According to r²SCAN+rVV10, intermetallic PtRhNiAl3 (space group I4/mmm) (remark: doubtful: the cell and its end members may not have kept one structure) has a mixing energy relative to Rh2NiAl3 and Pt2NiAl3 in the P4/mmm structure of -5.396 meV atom⁻¹.